First-principles data

O-site vacancy in amorphous quaternary In–Ga–Zn–O, In:Ga:Zn = 2:1:1 (N = 171 atoms, sample 4) was studied in DD-PBE0 + transition-state theory with r2SCAN prefactors (remark: a learned potential made the glass; not checked against measurements; corrected for the glass's own relaxation), where its log10 D (cm²/s) at 100 °C, E$_F$ at the CBM, with trapping in charge state 0 equals -16.5, its log10 D (cm²/s) at 200 °C, E$_F$ at the CBM, with trapping in charge state 0 equals -13.4, its log10 D (cm²/s) at 300 °C, E$_F$ at the CBM, with trapping in charge state 0 equals -11.5 and its log10 D (cm²/s) at 400 °C, E$_F$ at the CBM, with trapping in charge state 0 equals -10.1.
Within r²SCAN, an O vacancy defect neighboring Al substituting for Sc in C-type Sc$_2$O$_3$ (net charge 0, on the scandium lattice site with 6 Sc–O bonds of 2.12 Å) (remark: such values missed their lab check, which had only other elements) is found to have an initial-state Sc 2p core-level binding energy shift relative to the pristine crystal for an atom 4.0 Å from the defect center (higher value of 2 inequivalent site types at that distance) of 0.09 eV.